DFT results

Calculations on the (11-20) surface of KGeO6I (P312) (7.6 Å film) with HSE06 yield a surface energy per unit area of 0.9 J/m2.
With r2SCAN, we obtain for the (101) facet of Y5RuIr4 (P4/mmm) (13.3 Å thin film) a ⟨dNN⟩ of 2.821 Å, a slab thickness between the outermost nuclei of 12.45 Å and a shortest interatomic distance d_min of 2.617 Å.
With r2SCAN, we obtain for a neutral Be-on-Mo antisite in Be12Mo (I4/mmm) (52-atom cell, Mo-rich) an E_f of 3.1 eV.
Calculations on a slab cut parallel to the (010) plane of Au3In5Sn (around 14 Å thick, {110} surface in the parent cubic setting, substitutional Sb on the outermost In sites) with PBEsol (remark: doubtful) yield an electronic density of states near the Fermi level (within about 0.2 eV) of 0.369 states/eV per atom.
With r2SCAN, we obtain for the (001) surface of Ti3MoRh (Cmcm) (8.8 Å film) a ⟨dNN⟩ of 2.574 Å, a slab thickness between the outermost nuclei of 6.530 Å and a shortest interatomic distance d_min of 2.520 Å.
With LDA, we obtain for Mg5Ag6Pb (C2/m) an electronic density of states near the Fermi level (within about 0.4 eV) of 0.273 states/eV per atom.
Calculations on the (11-20) surface of SrZnSi (P63/mmc) (6.4 Å film) with PBEsol yield an E_vac − EF of 3.7 eV.
Calculations on the (110) facet of Ca5Zn4Ge (P4/mmm) (10.1 Å thin film) with PET-OMat-S (machine-learned potential) yield a surface energy per unit area of 0.6 J/m2.
With HSE06, we obtain for the (101) facet of HfVAu4 (P4/mmm) (9.6 Å thin film) a magnetization M of 0.5 μ_B/atom.
With mBEEF, we obtain for substitutional rhodium on the iridium site in Mg4IrZn (I4/m) (on 1 of 10 sublattice sites) (remark: doubtful: it includes the strain energy of another functional's geometry) a substitutional energy of -0.3 eV.
With LDA, we obtain for the (001) facet of KGaH2 (Cmcm) (4.5 Å thin film) an electron affinity χ of 1.5 eV.
With LDA, we obtain for the (001) facet of YPo (Fm-3m) (12.5 Å thin film) an electronic density of states near the Fermi level (within about 0.2 eV) of 0.675 states/eV per atom.
Calculations on the (111) surface of Rb2PdF6 (Fm-3m) (4.9 Å film) with sX-LDA yield an IP of 9.7 eV.
With HSE06, we obtain for the (100) facet of PtNi2 (C2/m) (11.6 Å thin film) (remark: doubtful: it includes the strain energy of another functional's geometry) a surface energy per unit area of 1.6 J/m2.
With r2SCAN, we obtain for a neutral Xe interstitial in Cd2Zn2S3Se (P3m1) (32-atom cell) a largest displacement of a host atom of 1.601 Å.
Calculations on a neutral Pd vacancy (12-fold site) in CaYPd8B2 (P-31m) (36-atom cell, from the pure elements) with r2SCAN+rVV10 yield an E_f of 1.8 eV.
With PBE0, we obtain for K2NiF4-type Ca2GeO4 a calculated E_gap of 5.8 eV.
With HSE06, we obtain for a (100) film of TaGeSb (about 7 Å thick (on the ordered crystal's own axes)) an E_vac − EF of 4.4 eV.
With HSE06, we obtain for the (100) surface of Mg2AgGaS4 (I-42m) (14.2 Å film) an IP of 7.0 eV.
With r2SCAN+SOC, we obtain for Sb substituting for Si in Mg2Si (Pnma) (1 in 16) an electronic density of states near the Fermi level (within about 0.4 eV) of 0.151 states/eV per atom.
With vdW-DF-cx, we obtain for Ta2Nb (I4/mmm) (remark: doubtful: it includes the strain energy of another functional's geometry) an enthalpy of formation of 0.0 eV atom⁻¹.
With WC, we obtain for the (10-10) surface of La3Pd6Zn2Al (P-3m1) (4.9 Å film) an E_vac − EF of 3.7 eV.
Calculations on the (10-10) facet of KRhSe2 (P-3m1) (9.9 Å thin film) with r2SCAN yield a surface energy per unit area of 0.5 J/m2.
Calculations on a neutral S vacancy (3-fold site) in V4PdS8 (I-4m2) (26-atom cell, from the pure elements) with PBEsol (remark: doubtful: the cell, or its vacuum, may be too small for this result) yield an E_f of 1.6 eV.
With BLYP, we obtain for a slab cut parallel to the (001) plane of Sc2Ti2CBi2 (slab thickness of about 15 Å, indexed in the ordered cell, Sc atoms nearest the surface replaced with Lu) an E_vac − EF of 2.3 eV.
With HSE06, we obtain for the (11-20) facet of CoPdNi2 (R3m) (5.1 Å thin film) (remark: doubtful: the run may have ended in a false, metastable or unconverged electronic or spin state) a magnetization M of 1.0 μ_B/atom.
With PBEsol, we obtain for substitutional aluminum on the germanium site (next to 2 Ge and 2 Si) in SiGe (R3) (on 1 of 16 sublattice sites) an electronic density of states near the Fermi level (within about 0.4 eV) of 0.155 states/eV per atom.
With r2SCAN, we obtain for the (100) surface of Pt2AgGa2 (P4/mbm) (7.4 Å film) a ⟨dNN⟩ of 2.581 Å, a slab thickness between the outermost nuclei of 5.944 Å and a shortest interatomic distance d_min of 2.511 Å.
Calculations on the (100) facet of BaCa (P4/nmm) (9.3 Å thin film) with HISS yield an electronic density of states near the Fermi level (within about 0.2 eV) of 1.033 states/eV per atom.
With SG4, we obtain for Hf2Ni3Cu4 (C2/m) an electronic density of states near the Fermi level (within about 0.2 eV) of 0.457 states/eV per atom.
Calculations on substitutional indium on the aluminum site (next to 2 Ni and 6 Ru) in Ru6NiAl7 (R-3) (on 1 of 14 sublattice sites) with TM (remark: doubtful: it includes the strain energy of another functional's geometry) yield a substitutional energy of 1.7 eV.
Calculations on a neutral Pt vacancy in Nb6VPt (I4/mmm) (32-atom cell, from the pure elements) with r2SCAN yield an E_f of 4.2 eV.